Computed values

## isolated slab with 5 metal-atom layers built from bulk Fm-3m HfO2 in the (111) orientation, F substituted for O at 2 F per O, 2 O replaced per 44 Å² on each face
r2SCAN+rVV10 results
remark: not checked against measurements; the film left that phase as it relaxed, and what it became depends on the search
vertical distance from cation layer 1 to cation layer 2, counted from the surface and averaged over the upper and lower faces: 3.128 Å
vertical distance from cation layer 2 to cation layer 3, counted from the surface and averaged over the upper and lower faces: 3.123 Å

## amorphous In-Zn mixed oxide with a molar In-to-Zn ratio of 1:5, Zn atom (bonded to 4 O; 2.90 Å from the defect) at an O vacancy with one H 2.2 Å away (charge -1; as H on metal; the missing O was bonded to 4 Zn; the metals nearest to the vacant site are Zn at 1.6 Å, Zn at 1.6 Å, Zn at 1.9 Å, Zn at 2.3 Å and Zn at 3.4 Å)
LAK on r2SCAN geometries results
remark: such values missed their lab check; a learned potential made the glass; it may ionize in a larger cell; metals trap two of the electrons, and in HSE06 such forms are almost never as stable as charge +1
⁶⁷Zn quadrupolar coupling constant C_Q: -17.0 MHz

## bare Co(0001), surface Co atom (bonded to 9 Co, and to C and Al of the adsorbate; 0.1 Å above the adsorbate-free surface's top heavy atom) beside the adsorbed product of the step AlMe* → Al* + Me* (earlier: AlMe3 monomer dissociates at its bond to Me, then the fragment gives Me to the face), coverage 1.19 per nm²
PBEsol ΔSCF on r2SCAN+rVV10 geometries results
remark: its lab check passed, but had no case like this; the product may have lower forms; about the mean of a spin-split line
Co 2p3/2 CLS relative to the substrate component: -0.20 eV

## α-cristobalite SiO2(101) with 4.9 single silanols per nm², reaction Mg-O-H* + Ti(OMe)4 → Mg-O-Ti(OMe)3* + MeOH (next cycle's ligand exchange; following O-H* + MgCp2 → O-Mg(C5H5)* + CpH and then O-Mg(C5H5)* + H2O → O-Mg(OH)* + CpH; the grafted Mg is bonded to two O and one OH of the surface), 1.63 nm² cell
r2SCAN+rVV10 results
remark: the starting surface has a lower form
final-state Ti–O bond length (new bond): 1.72 Å

## amorphous indium gallium zinc oxide with an atomic ratio of In:Ga:Zn = 3:2:1, Ga atom (neighbours O at 1.82, 1.83, 1.84 and 1.93 Å; nearest metal In at 3.10 Å; 2.08 Å from the defect) at an O vacancy (charge +2; the missing O was bonded to 1 In, 1 Ga and 1 Zn; nearest metals Ga at 2.1 Å, Zn at 2.1 Å, In at 2.2 Å, Ga at 3.1 Å and Ga at 3.3 Å)
LAK on r2SCAN geometries results
remark: such values missed their lab check; a learned potential made the glass
C_Q (e²qQ/h) of ⁷¹Ga: 28.7 MHz
η (EFG): 0.07

## otherwise bare AlN(10-10) surface, reaction Zn(C2H5)2(g) + NH2* → NH(ZnC2H5)* + C2H6(g) (exchange with a surface group; the two bonds swap partners) at a surface Al atom, H on an adjacent N atom, 1.23 nm² surface cell
transition-state theory on r2SCAN+rVV10 results
remark: not checked against measurements; a barrierless path may exist; a higher saddle may lie on the way; a lower path may exist; the products lie above the transition state; the saddle covers only a later part of the step
common logarithm of the rate constant in s⁻¹ for passing over the barrier from the start of the reaction path at 1100 °C: 9.5
common logarithm of the rate constant in s⁻¹ for passing over the barrier from the start of the reaction path at 1350 °C: 10.0
common logarithm of the rate constant in s⁻¹ for passing over the barrier from the start of the reaction path at 1600 °C: 10.4

## F-terminated Si(100)-(2×1) (one F per dimer atom), etch step F2(g) → F (on a further Si) + F (on the site's neighbour Ge and the site's own Si), with the surface's Ge-Si (the named bond) parted (the first reaction of F2 near the Si-Ge back bond of (*Ge)2(*GeF)SiF; Ge in place of three of the site's Si neighbours), simulation box with 1.18 nm² in-plane area
r2SCAN+rVV10 results
change in zero-point energy upon adsorption, before reaction: 0.03 eV
ZPE(product) − ZPE(separated reactants): 0.05 eV

## aqueous-phase rupture of the Si–Ge linkage in Si(GeH3)3-GeH3, a cluster mimicking SiGe, by OH⁻ in the presence of N(CH3)4⁺, associative reaction path, 1 M etchant as a preformed complex, 3 added explicit waters
ωB97M-V/C-PCM//B3LYP-D4 results
remark: this method missed its lab check; ωB97M-V's barriers for Ge and SiGe are far above those from measured etch rates
free energy of activation ΔG_act (25 °C, max. rise from reactants or any prior minimum): 45.1 kJ/mol
log10 of the per-bond transition state theory rate in s⁻¹ at 25 °C with 1 M preformed etchant complex: 4.9

## amorphous indium gallium zinc oxide with an atomic ratio of In:Ga:Zn = 1:3:6, O atom (bonded to 1 Ga and 2 Zn; 3.72 Å from the defect) at interstitial H (charge -1; as H on metal; nearest metals Ga at 1.6 Å, Ga at 2.0 Å, Ga at 2.9 Å, In at 3.0 Å and Zn at 3.3 Å)
LAK on r2SCAN geometries results
remark: such values missed their lab check; a learned potential made the glass; usually not the lowest form at this charge
¹⁷O C_Q: 5.05 MHz

## rhombohedral Bi3SbTe6 in R-3m, Ru in an interstitial position (Ru_i), alloy with ordered site occupancies, growth conditions best suited to forming the defect, μ_Ru − μ_Ru(elemental) = -0.92 eV
r2SCAN+rVV10 with HSE06 band edges results
remark: a lower state may be missing; not checked against measurements
formation energy (charge +3, Fermi level at VBM): 1.89 eV
formation energy (charge +2, Fermi level at VBM): 1.85 eV
formation energy (charge +1, Fermi level at VBM): 2.20 eV
formation energy (charge 0, Fermi level at VBM): 2.64 eV
formation energy (charge -2, Fermi level at VBM): 3.94 eV
formation energy ΔE_f with the Fermi level at the center of the bandgap: 2.54 eV

## reaction Ti(N(CH3)2)Cl2* → TiCl2* + N(CH3)2* on Si-terminated C49-TiSi2(021) (axes a < c < b)
rev-vdW-DF2 results
remark: this method puts whole depositions too far uphill
ΔE_r (each adsorbed species calculated separately): -0.50 eV

## reaction MoO2(acac)2* → MoO(acac)2* + O* on Mo(110) precovered with 24.0 B per nm², 1.75 nm² cell, acac: acetylacetonate
r2SCAN+rVV10//rev-vdW-DF2 results
remark: the same calculation in rev-vdW-DF2 missed its lab check on clean surfaces' barriers; the barrier may be too high, as the path starts above the reactants' lowest state; the search may have missed a lower arrangement of the layer; it binds differently on the clean surface
transition-state destabilization relative to the clean surface, both energies referenced to the gas (positive = less stable): 4.73 eV

## GaF3(01-12) with an extra GaF3 formula unit, reaction Ga* + F* + HCOOH(g) → Ga(HCOO)* + HF(g) at the added Ga atom (originally bonded to 6 F), periodic surface cell, 2.01 nm² in area
HSE06-D3(BJ)//r2SCAN+rVV10 results
remark: not checked against measurements; a state may be metastable
reaction energy for uptake of the ligand: -0.65 eV

## •Si≡C3 defect near the Al2O3/4H-SiC(0001) interface, 0.9 Å into the 4H-SiC from interface 1, the Si face, (0001), of 4H-SiC against Al2O3, total charge 0, reaction: Si-H → bare Si + H on a nearby anion
HISS + transition-state theory with a kT/h prefactor results
remark: one path at one site in one model; the same calculation in HSE06 missed its lab check
base-10 logarithm of the zero-point-corrected forward rate in s⁻¹ at 125 °C: -19.1
base-10 logarithm of the zero-point-corrected forward rate in s⁻¹ at 400 °C: -5.8

## adsorbate-free W(110), reaction F* + H* → HF (ligand's removal by adsorbed hydrogen; following HF → F* + H*), slab model with a 1.13 nm² lateral cell
transition-state theory on r2SCAN+rVV10 results
remark: not checked against measurements; the products lie above the transition state
base-10 logarithm of the barrier-crossing rate constant in s⁻¹ at 100 °C: -11.2
base-10 logarithm of the barrier-crossing rate constant in s⁻¹ at 200 °C: -6.0
base-10 logarithm of the barrier-crossing rate constant in s⁻¹ at 300 °C: -2.6
base-10 logarithm of the barrier-crossing rate constant in s⁻¹ at 400 °C: -0.2

## hexagonal silicon carbide in P6_3mc, wurtzite phase, under pure shear stress on the (0001) plane in the [1-100] direction
DFT-r2SCAN results
ε_⊥ (normal to the slip plane) at shear strain γ = 21%: 0.4 %
ε_⊥ (normal to the slip plane) at shear strain γ = 24.5%: 0.5 %
ε_⊥ (normal to the slip plane) at shear strain γ = 28%: 0.5 %
ε_⊥ (normal to the slip plane) at shear strain γ = 31.5%: 0.6 %
ε_⊥ (normal to the slip plane) at shear strain γ = 33.2%: 0.7 %
ε_⊥ (normal to the slip plane) at shear strain γ = 35%: 0.7 %

## hydroxylated monoclinic ZrO2(001) surface bearing 7.5 bridging OH per nm², reaction O-H* + Ti(NMe2)4 → O-Ti(NMe2)3* + HNMe2 (first ligand exchange), simulation box cross-sectional area: 1.07 nm2
r2SCAN+rVV10 results
final-state Ti–O bond length (new bond): 1.80 Å

## PF3 adsorbed on Si-terminated Mo5Si3(110)
detailed balance with unit sticking on optB88-vdW//rev-vdW-DF2 results
remark: the same calculation in rev-vdW-DF2 missed its lab check on binding energies
desorption rate constant at 200 °C, log10(k/s⁻¹): 4.4
desorption rate constant at 300 °C, log10(k/s⁻¹): 6.4
desorption rate constant at 400 °C, log10(k/s⁻¹): 7.9

## hexagonal tungsten carbide in P-6m2, S in an interstitial position (S_i), S pushes one C aside and takes its lattice position, H2S/H2 atmosphere at 1 bar of each gas, barring compound formation
DFT-r2SCAN results
remark: not checked against measurements
common logarithm of the equilibrium S-to-host atom ratio in solid solution at 100 °C: -85.6
common logarithm of the equilibrium S-to-host atom ratio in solid solution at 400 °C: -48.6
common logarithm of the equilibrium S-to-host atom ratio in solid solution at 800 °C: -31.3

## VN in Fm-3m, in tension along [110], other stresses relaxed
DFT-PBEsol results
remark: the same calculation in r2SCAN missed its lab check; in r2SCAN the structure is unstable, or nearly so, even before it's strained; earlier instabilities weren't tested
tensile σ_ideal (first true-stress peak): 59.3 GPa

## (111) face of bare iridium, ordered monolayer of the sulfonic acid C4H10O3S (R-SO3H → RSO3* + ½ H2, R = butyl), 5.24 molecules per square nanometre, with 1 in the computational cell
rev-vdW-DF2 results
remark: not checked against measurements; a thicker slab probably binds a little more strongly
energy of reaction per attached molecule starting from the unfunctionalised substrate and the gas (negative if downhill): -1.07 eV
SAM formation energy per area vs the unfunctionalized surface and gas-phase precursor (favorable when negative): -5.6 eV/nm²

## gas-phase dissociation CoCp(CO)(SMe2) → CoCp(SMe2) + CO
B2GP-PLYP-D3(BJ)//ωB97X-D3(BJ) results
remark: not checked against measurements; a ground state's spin is unsure
bond cleavage energy at 0 K: 2.22 eV

## (111) face of bare rhodium, ordered monolayer of the phosphonic acid C18H39O3P (R-PO(OH)2 → RPO3H* + ½ H2, R = octadecyl)
rev-vdW-DF2 results
remark: this kind of calculation missed its lab check
coverage Γ of lowest E per molecule (tested at 3.22, 4.02 and 4.6): 4.02 molecules/nm²

## Cl-doped MgZnO2 (Pmc2₁), 6.25% Cl_O, 2.6×10²¹ cm⁻³, ordered alloy, periodic array of neutral dopants, site beside 2 Mg and 2 Zn, at the undoped r2SCAN lattice, site symmetry m, no spin-orbit coupling
TASK on r2SCAN geometries results
remark: not checked against measurements; another form is close in energy, and other methods may prefer it
doping-induced shift of the lowest sublevel of the split valence band edge: -0.490 eV
weight of the lowest split VBM level in the spectral function: 11 %
doping-induced shift of the second-lowest sublevel of the split valence band edge: -0.064 eV
share of the valence-band-edge spectral weight in the second-lowest split level: 76 %

## rs-Al0.75Sc0.25N doped with 8.33 cation% Be and 8.33 anion% O, relaxed lattice parameters and positions (zero stress), one Al32Sc12Be4N44O4 SQS, no configurational averaging
r2SCAN+rVV10 results
volume per cation site: 18.07 Å3

## the gas-phase ion-pair formation e⁻ + MgCp(iPr) → Mg(iPr)⁺ + Cp⁻ + e⁻
B2GP-PLYP-D3(BJ)//ωB97X-D3(BJ) results
remark: not checked against measurements
0 K thermochemical limit for the reaction: 8.00 eV

## Cl-terminated Ge(001)-(2×1), reaction SiH3(g) + Cl* → SiH3Cl(g) (abstraction by a radical) at a surface Sn atom next to Ge, slab model with a 2.56 nm² lateral cell
r2SCAN+rVV10 results
zero-point vibrational contribution to the energy of reaction, from isolated reactants to isolated products: 0.10 eV

## amorphous indium gallium zinc oxide with an atomic ratio of In:Ga:Zn = 4:1:1, O atom (bonded to 3 In; 3.66 Å from the defect) at an O vacancy (charge +2; the missing O was bonded to 4 In; nearest metals In at 2.0 Å, In at 2.3 Å, In at 2.5 Å, In at 2.6 Å and In at 3.1 Å)
DFT-r2SCAN results
remark: not checked against measurements; a learned potential made the glass; includes a lasting rearrangement of the glass; without the cell's charged background, about 0.2 eV higher per unit of positive charge; with the core hole its sign may differ
O 1s BE shift (initial state only) vs. mean O BE of the defect-free film: 0.04 eV
initial-state ΔBE(O 1s) vs. the same atom without the defect: -0.19 eV

## amorphous indium gallium zinc oxide with an atomic ratio of In:Ga:Zn = 2:1:3, In atom (with a share of the trapped electrons; neighbours O at 2.13, 2.19, 2.23 and 2.29 Å; nearest metal In at 3.00 Å; 3.57 Å from the defect) at interstitial H (charge -1; as a hydroxyl; nearest metals Zn at 2.3 Å, Zn at 2.4 Å, Ga at 2.7 Å, Zn at 2.9 Å and Ga at 3.0 Å)
DFT-r2SCAN results
remark: such values missed their lab check, which had only other elements; a learned potential made the glass; it may ionize in a larger cell; metals trap two of the electrons, and in HSE06 such forms are almost never as stable as charge +1; the sign means little, as η is near 1
¹¹⁵In C_Q: -165 MHz
η (EFG): 0.93

## non-crystalline Ga2O3, Ga atom (bonded to 4 O; 3.66 Å from the defect) at an O vacancy (charge +2; the missing O was bonded to 2 Ga; nearest metals Ga at 2.5 Å, Ga at 2.9 Å, Ga at 3.2 Å, Ga at 3.4 Å and Ga at 3.6 Å)
DFT-r2SCAN results
remark: such values missed their lab check; a learned potential made the glass; includes a lasting rearrangement of the glass
C_Q (e²qQ/h) of ⁷¹Ga: 14.8 MHz
η (EFG): 0.82

## bixbyite In2O3 in Ia-3, Y on In's site, on the In site with 6 O neighbours at a mean 2.19 Å, net spin 1 μB at charge +1 and 0 μB at charge 0
HISS results
remark: from an extrapolated curve; such barriers missed their lab check, and real ones can be far lower
electron capture barrier from Marcus theory (initial charge state +1): 0.58 eV

## surface reaction cyclo[CH2CH2CH2CH2CH2CH2CH2CH](ads) → cyclo[CH2CH2CH2CH2CH2CH2CHCH](ads) + H(ads) on Pt(111)
RPBE//rev-vdW-DF2 results
forward barrier E_a,fwd, referenced to the adsorbed reactant: 0.59 eV